Relaxed structures from a DFT study of SiMe3Cl adsorbed on a free monolayer of MoSe2

They can include metastable forms and reference structures, such as a clean host or a free molecule. Learned potentials proposed many of the starting structures, and made any amorphous part.

A slab (C3ClH9Mo16Se32Si), relaxed in r2SCAN+rVV10 with the first atom held:
62
Lattice="13.2216 0 0 -6.6108 11.4502 0 0 0 24" pbc="T T F"
Se 1.653 0.954 5
Se 4.958 0.954 5.001
Se 8.264 0.954 5
Se 11.57 0.955 4.999
Se 0 3.816 4.999
Se 3.305 3.817 5.001
Se 6.612 3.817 5
Se 9.916 3.817 4.999
Se -1.653 6.68 5
Se 1.652 6.68 5
Se 4.959 6.681 5
Se 8.264 6.68 5.001
Se -3.305 9.542 5.001
Se 0 9.543 5
Se 3.305 9.543 5
Se 6.612 9.542 5
Mo 0 1.908 6.658
Mo 3.305 1.907 6.657
Mo 6.611 1.909 6.657
Mo 9.917 1.909 6.656
Mo -1.653 4.772 6.655
Mo 1.651 4.772 6.656
Mo 4.96 4.772 6.655
Mo 8.264 4.771 6.657
Mo -3.305 7.634 6.658
Mo 0 7.634 6.656
Mo 3.306 7.634 6.656
Mo 6.611 7.634 6.657
Mo -4.957 10.496 6.656
Mo -1.653 10.496 6.657
Mo 1.653 10.496 6.657
Mo 4.959 10.497 6.656
Se 1.652 0.953 8.313
Se 4.959 0.954 8.314
Se 8.265 0.955 8.313
Se 11.568 0.954 8.313
Se -0.003 3.817 8.311
Se 3.307 3.818 8.309
Se 6.611 3.817 8.313
Se 9.918 3.816 8.313
Se -1.652 6.678 8.314
Se 1.653 6.682 8.312
Se 4.958 6.68 8.313
Se 8.264 6.68 8.314
Se -3.306 9.543 8.314
Se 0 9.542 8.313
Se 3.307 9.543 8.313
Se 6.611 9.544 8.314
H 3.192 2.013 10.828
H 1.651 4.678 10.752
Cl -0.08 1.888 11.578
C 1.51 4.637 11.834
C 3.083 1.993 11.914
H 0.561 5.124 12.067
H 3.069 0.949 12.231
H 3.968 2.469 12.346
H 2.314 5.217 12.296
Si 1.539 2.882 12.445
C 1.3 2.8 14.287
H 1.267 1.766 14.634
H 0.368 3.285 14.582
H 2.122 3.304 14.801

A slab (C3ClH9Mo16Se32Si), relaxed in r2SCAN+rVV10 with the first atom held:
62
Lattice="13.2216 0 0 -6.6108 11.4502 0 0 0 24" pbc="T T F"
Se 1.653 0.954 5
Se 4.956 0.954 5
Se 8.262 0.953 5
Se 11.567 0.953 5
Se 0 3.818 5
Se 3.304 3.817 5.002
Se 6.608 3.818 5
Se 9.914 3.818 4.999
Se -1.653 6.681 5
Se 1.652 6.68 5.003
Se 4.956 6.68 5.002
Se 8.261 6.68 4.999
Se -3.306 9.543 5
Se -0.002 9.542 5.003
Se 3.304 9.541 5.003
Se 6.61 9.542 5.002
Mo -0.002 1.909 6.654
Mo 3.306 1.909 6.658
Mo 6.609 1.909 6.655
Mo 9.914 1.909 6.655
Mo -1.655 4.772 6.655
Mo 1.652 4.771 6.659
Mo 4.957 4.772 6.658
Mo 8.262 4.772 6.656
Mo -3.307 7.634 6.655
Mo -0.001 7.634 6.659
Mo 3.304 7.634 6.66
Mo 6.61 7.633 6.657
Mo -4.958 10.495 6.658
Mo -1.655 10.497 6.659
Mo 1.651 10.496 6.659
Mo 4.957 10.496 6.659
Se 1.651 0.955 8.309
Se 4.959 0.956 8.315
Se 8.261 0.956 8.313
Se 11.566 0.957 8.311
Se -0.004 3.817 8.312
Se 3.306 3.817 8.315
Se 6.61 3.816 8.313
Se 9.914 3.818 8.311
Se -1.656 6.68 8.313
Se 1.651 6.679 8.316
Se 4.958 6.679 8.315
Se 8.263 6.679 8.313
Se -3.307 9.539 8.314
Se -0.003 9.543 8.316
Se 3.304 9.543 8.316
Se 6.611 9.541 8.315
H -0.015 0.133 10.853
H 1.556 2.791 10.859
Cl -3.35 11.434 11.603
C 0.096 0.072 11.938
C 1.668 2.718 11.943
H 2.606 3.204 12.216
H 6.727 10.466 12.214
H 12.432 0.526 12.391
H 0.848 3.278 12.401
Si 1.638 0.945 12.498
C 1.873 0.801 14.337
H -4.708 11.206 14.648
H 2.804 1.274 14.652
H 1.05 1.289 14.865
